DFT results

- HfO$_6$Pb$_2$Ti in No. 38: PBE formation enthalpy -2.45 eV atom⁻¹
- C$_5$Ge$_3$Pb$_4$Sn$_4$ in No. 156: PET-OMat-S (machine-learned potential) (remark: doubtful: it includes the strain energy of another functional's geometry) formation enthalpy 0.90 eV atom⁻¹
- SiSn in No. 156: PBE formation enthalpy 0.22 eV atom⁻¹
- CdF$_4$Sr in No. 129: PBEsol formation enthalpy -3.09 eV atom⁻¹